We ran PBE+U on Cs₂Co₂P₂O₇ (Imm2) and found that its formation energy from the elements is -2.13 eV atom⁻¹. When Ga3Al3P4As2 (Pmm2) is calculated with SevenNet-l3i5 (machine-learned potential), the formation energy from the elements is -0.50 eV atom⁻¹. We ran MACE-MPA-0 (machine-learned potential) on Ca₂ZrSnO₆ (P4/mmm) and found that its formation energy from the elements is -2.73 eV atom⁻¹. When LiMnRhF6 (P42nm) is calculated with PBE+U, the formation energy from the elements is -2.56 eV atom⁻¹. When RuCo (P3m1) is calculated with MACE-MPA-0 (machine-learned potential), the formation energy from the elements is 0.13 eV atom⁻¹. We ran DFT (PBE) on CuNiO₂ (Pmmm) (remark: doubtful) and found that its formation energy from the elements is -0.55 eV atom⁻¹. When Au2In (P63/mmc) is calculated with DFT (PBEsol), the formation energy from the elements is -0.12 eV atom⁻¹. When Al2GaN3 (Cm) is calculated with PET-OMAD-S (machine-learned potential), the formation energy from the elements is -1.20 eV atom⁻¹. When ScInAlN3 (I4mm) is calculated with DFT (PBEsol), the formation energy from the elements is -0.97 eV atom⁻¹. We ran DFT (PBEsol) on Hf₂ZrSiO₈ (P4̄m2) and found that its formation energy from the elements is -3.12 eV atom⁻¹. When Au₂CuSn (P3m1) is calculated with PET-OMat-S (machine-learned potential), the formation energy from the elements is 0.08 eV atom⁻¹. We ran DFT (PBE) on Ca₂HfTeO₆ (C2/m) and found that its formation energy from the elements is -2.55 eV atom⁻¹.